Sr<sub>2</sub>CaZn<sub>9</sub> (space group R-3m) was studied in DFT-r2SCAN, where its zinc 3d occupation number per atom equals 10 and its barycentre of the filled part of the Zn 3d band referenced to the Fermi energy equals -7.41 eV.
PtRuO<sub>4</sub> (space group Cmmm) was studied in DFT-r2SCAN, where its platinum 5d occupation number per atom equals 7.6, its barycentre of the filled part of the Pt 5d band referenced to the Fermi energy equals -4.78 eV, its ruthenium 4d occupation number per atom equals 5.9, its barycentre of the filled part of the Ru 4d band referenced to the Fermi energy equals -3.53 eV, its oxygen 2p occupation number per atom equals 4.8 and its barycentre of the filled part of the O 2p band referenced to the Fermi energy equals -5.03 eV.
Within r2SCAN+rVV10, CsCdAuSe<sub>2</sub> (space group Cmme) is found to have a selenium 4p occupation number per atom of 5.0 and an occupied Se 4p band center relative to the valence band maximum of -2.16 eV.
LaAsO3 (space group P21/c) was studied in DFT-r2SCAN, where its arsenic 4p occupation number per atom equals 1.7, its occupied As 4p band center relative to the valence band maximum equals -3.76 eV, its oxygen 2p occupation number per atom equals 4.8 and its occupied O 2p band center relative to the valence band maximum equals -2.76 eV.
AgSeF<sub>5</sub> (space group Pnma) was studied in r2SCAN+rVV10, where its silver 4d occupation number per atom equals 10, its occupied Ag 4d band center relative to the valence band maximum equals -0.33 eV, its selenium 4p occupation number per atom equals 1.7, its occupied Se 4p band center relative to the valence band maximum equals -6.46 eV, its fluorine 2p occupation number per atom equals 5.4 and its occupied F 2p band center relative to the valence band maximum equals -4.01 eV.
Within DFT-r2SCAN, Ti<sub>4</sub>Ir<sub>2</sub>N (space group Fd-3m) is found to have a titanium 3d occupation number per atom of 2.8, a barycentre of the filled part of the Ti 3d band referenced to the Fermi energy of -2.58 eV, an iridium 5d occupation number per atom of 7.9, a barycentre of the filled part of the Ir 5d band referenced to the Fermi energy of -3.53 eV, a nitrogen 2p occupation number per atom of 4.2 and a barycentre of the filled part of the N 2p band referenced to the Fermi energy of -4.99 eV.
Within r2SCAN+rVV10, RbIBr<sub>3</sub> (space group Pmmn) is found to have a rubidium 4p occupation number per atom of 6.0, a barycentre of the filled part of the Rb 4p band referenced to the Fermi energy of -10.62 eV, an iodine 5p occupation number per atom of 4.5, a barycentre of the filled part of the I 5p band referenced to the Fermi energy of -3.58 eV, a bromine 4p occupation number per atom of 5.4 and a barycentre of the filled part of the Br 4p band referenced to the Fermi energy of -2.41 eV.
Ca3C3Br2 (space group Cmcm) was studied in DFT-r2SCAN, where its carbon 2p occupation number per atom equals 3.6, its bromine 4p occupation number per atom equals 5.7 and its occupied Br 4p band center relative to the valence band maximum equals -4.09 eV.
Within r2SCAN+U+rVV10, NaMn<sub>5</sub>Br<sub>12</sub> (space group C2/m) is found to have a manganese 3d occupation number per atom of 5.2, an occupied Mn 3d band center relative to the valence band maximum of -3.41 eV, a bromine 4p occupation number per atom of 5.5 and an occupied Br 4p band center relative to the valence band maximum of -2.16 eV.
Within r2SCAN+rVV10, KGdAuSe3 (space group Cmcm) is found to have a potassium 3p occupation number per atom of 6.0, a barycentre of the filled part of the K 3p band referenced to the Fermi energy of -13.36 eV, a gadolinium 5d occupation number per atom of 2.0, a gadolinium 4f occupation number per atom of 7.1, a barycentre of the filled part of the Gd 4f band referenced to the Fermi energy of -4.46 eV and a gold 5d occupation number per atom of 9.5.
LaPd<sub>2</sub>Au<sub>4</sub> (space group I4/mmm) was studied in DFT-r2SCAN, where its gold 5d occupation number per atom equals 9.7 and its barycentre of the filled part of the Au 5d band referenced to the Fermi energy equals -4.73 eV.
Tl3US4 (space group Cmmm) was studied in r2SCAN+rVV10, where its thallium 6s occupation number per atom equals 1.9, its occupied Tl 6s band center relative to the valence band maximum equals -4.56 eV, its thallium 6p occupation number per atom equals 0.9, its uranium 6d occupation number per atom equals 2.6, its uranium 5f occupation number per atom equals 2.8 and its occupied U 5f band center relative to the valence band maximum equals -1.27 eV.
LaTiRh (space group P4/nmm) was studied in DFT-r2SCAN, where its lanthanum 5d occupation number per atom equals 2.4, its barycentre of the filled part of the La 5d band referenced to the Fermi energy equals -1.66 eV, its lanthanum 4f occupation number per atom equals 0.1, its barycentre of the filled part of the La 4f band referenced to the Fermi energy equals -1.71 eV, its titanium 3d occupation number per atom equals 2.8 and its barycentre of the filled part of the Ti 3d band referenced to the Fermi energy equals -1.89 eV.
ZrRu2P2 (space group I4/mmm) was studied in DFT-r2SCAN, where its zirconium 4d occupation number per atom equals 3.0, its barycentre of the filled part of the Zr 4d band referenced to the Fermi energy equals -3.03 eV, its ruthenium 4d occupation number per atom equals 7.5, its barycentre of the filled part of the Ru 4d band referenced to the Fermi energy equals -3.47 eV, its phosphorus 3p occupation number per atom equals 3.4 and its barycentre of the filled part of the P 3p band referenced to the Fermi energy equals -6.03 eV.
La3Ir4P4 (space group Immm) was studied in DFT-r2SCAN, where its phosphorus 3p occupation number per atom equals 3.5 and its barycentre of the filled part of the P 3p band referenced to the Fermi energy equals -4.72 eV.
Within DFT-r2SCAN, LaWO<sub>4</sub>F (space group C2/m) is found to have a lanthanum 5d occupation number per atom of 1.0, an occupied La 5d band center relative to the valence band maximum of -2.55 eV, a lanthanum 4f occupation number per atom of 0.2, an occupied La 4f band center relative to the valence band maximum of -1.62 eV, a tungsten 5d occupation number per atom of 3.1 and an occupied W 5d band center relative to the valence band maximum of -3.28 eV.
Within r2SCAN+U, Mg3Mn3O4(BO3)2 (space group P1) is found to have a manganese 3d occupation number per atom of 5.0, an occupied Mn 3d band center relative to the valence band maximum of -3.78 eV, a boron 2p occupation number per atom of 1.0, an occupied B 2p band center relative to the valence band maximum of -6.24 eV, an oxygen 2p occupation number per atom of 5.2 and an occupied O 2p band center relative to the valence band maximum of -4.40 eV.
Within r2SCAN+rVV10, Cs<sub>2</sub>HgCl<sub>4</sub> (space group Pnma) is found to have a cesium 5p occupation number per atom of 6.0, an occupied Cs 5p band center relative to the valence band maximum of -6.27 eV, a mercury 5d occupation number per atom of 10, an occupied Hg 5d band center relative to the valence band maximum of -5.20 eV, a chlorine 3p occupation number per atom of 5.7 and an occupied Cl 3p band center relative to the valence band maximum of -1.14 eV.
Within DFT-r2SCAN, CsCl-type PrMg is found to have a praseodymium 5d occupation number per atom of 2.7 and a barycentre of the filled part of the Pr 5d band referenced to the Fermi energy of -1.07 eV.
Within DFT-r2SCAN, MnGaGe (space group P4/nmm) is found to have a germanium 4s occupation number per atom of 1.4, a barycentre of the filled part of the Ge 4s band referenced to the Fermi energy of -8.84 eV, a germanium 4p occupation number per atom of 2.9 and a barycentre of the filled part of the Ge 4p band referenced to the Fermi energy of -3.65 eV.
PdPtZnGa (space group F-43m) was studied in DFT-r2SCAN, where its palladium 4d occupation number per atom equals 9.4, its barycentre of the filled part of the Pd 4d band referenced to the Fermi energy equals -3.52 eV, its platinum 5d occupation number per atom equals 9.2, its barycentre of the filled part of the Pt 5d band referenced to the Fermi energy equals -3.79 eV, its zinc 3d occupation number per atom equals 10 and its barycentre of the filled part of the Zn 3d band referenced to the Fermi energy equals -7.77 eV.
Within r2SCAN+U, CaLaFe<sub>2</sub>O<sub>6</sub> (space group Pmn2<sub>1</sub>) is found to have an oxygen 2p occupation number per atom of 5.0 and a barycentre of the filled part of the O 2p band referenced to the Fermi energy of -3.10 eV.
SrCu<sub>9</sub>Ge<sub>4</sub> (space group I4/mcm) was studied in DFT-r2SCAN, where its copper 3d occupation number per atom equals 9.7, its barycentre of the filled part of the Cu 3d band referenced to the Fermi energy equals -3.49 eV, its germanium 4s occupation number per atom equals 1.6, its barycentre of the filled part of the Ge 4s band referenced to the Fermi energy equals -9.22 eV, its germanium 4p occupation number per atom equals 3.5 and its barycentre of the filled part of the Ge 4p band referenced to the Fermi energy equals -3.90 eV.
La<sub>3</sub>PtGa<sub>3</sub> (space group Imm2) was studied in DFT-r2SCAN, where its lanthanum 5d occupation number per atom equals 2.0, its barycentre of the filled part of the La 5d band referenced to the Fermi energy equals -1.76 eV, its lanthanum 4f occupation number per atom equals 0.1, its barycentre of the filled part of the La 4f band referenced to the Fermi energy equals -1.39 eV, its platinum 5d occupation number per atom equals 8.9 and its barycentre of the filled part of the Pt 5d band referenced to the Fermi energy equals -3.53 eV.
Ba3Sr2 (space group P21/m) was studied in DFT-r2SCAN, where its barium 5p occupation number per atom equals 6.0 and its barycentre of the filled part of the Ba 5p band referenced to the Fermi energy equals -14.66 eV.
Within DFT-r2SCAN, CaAu<sub>4</sub>Si (space group Cmcm) is found to have a gold 5d occupation number per atom of 9.7, a barycentre of the filled part of the Au 5d band referenced to the Fermi energy of -4.78 eV, a silicon 3p occupation number per atom of 3.3 and a barycentre of the filled part of the Si 3p band referenced to the Fermi energy of -4.17 eV.
NH<sub>4</sub>NaNi<sub>3</sub>(P<sub>2</sub>O<sub>7</sub>)<sub>2</sub>·2H<sub>2</sub>O (space group C2/c) was studied in r2SCAN+U, where its nitrogen 2p occupation number per atom equals 4.2, its occupied N 2p band center relative to the valence band maximum equals -7.92 eV, its hydrogen 1s occupation number per atom equals 0.4 and its occupied H 1s band center relative to the valence band maximum equals -7.71 eV.
ordered In<sub>1.5</sub>Al<sub>0.5</sub>Cl<sub>3</sub> (space group Cmc2<sub>1</sub>) was studied in r2SCAN+rVV10, where its indium 5s occupation number per atom equals 1.9, its occupied In 5s band center relative to the valence band maximum equals -2.19 eV, its indium 5p occupation number per atom equals 0.8, its aluminum 3p occupation number per atom equals 1.5, its chlorine 3p occupation number per atom equals 5.4 and its occupied Cl 3p band center relative to the valence band maximum equals -3.26 eV.
YSn<sub>2</sub>Bi (space group P4/mmm) was studied in r2SCAN+rVV10, where its yttrium 4d occupation number per atom equals 2.1, its barycentre of the filled part of the Y 4d band referenced to the Fermi energy equals -2.89 eV, its tin 5s occupation number per atom equals 1.6, its barycentre of the filled part of the Sn 5s band referenced to the Fermi energy equals -6.98 eV, its tin 5p occupation number per atom equals 2.5 and its barycentre of the filled part of the Sn 5p band referenced to the Fermi energy equals -3.13 eV.
Within DFT-r2SCAN, Fr2K(CO3)2 (space group C2/m) is found to have a potassium 3p occupation number per atom of 6.0, a barycentre of the filled part of the K 3p band referenced to the Fermi energy of -12.19 eV, a carbon 2p occupation number per atom of 1.4, a barycentre of the filled part of the C 2p band referenced to the Fermi energy of -5.95 eV, an oxygen 2p occupation number per atom of 4.8 and a barycentre of the filled part of the O 2p band referenced to the Fermi energy of -3.17 eV.
Within DFT-r2SCAN, ordered CaIn<sub>1.5</sub>Ga<sub>0.5</sub> (space group P3m1) is found to have a gallium 4p occupation number per atom of 2.6 and a barycentre of the filled part of the Ga 4p band referenced to the Fermi energy of -2.76 eV.
Within DFT-r2SCAN, LaIr<sub>2</sub>SnSb (space group P4/nmm) is found to have a tin 5s occupation number per atom of 1.3, a barycentre of the filled part of the Sn 5s band referenced to the Fermi energy of -8.24 eV, a tin 5p occupation number per atom of 2.7, a barycentre of the filled part of the Sn 5p band referenced to the Fermi energy of -3.53 eV, an antimony 5s occupation number per atom of 1.5 and a barycentre of the filled part of the Sb 5s band referenced to the Fermi energy of -10.52 eV.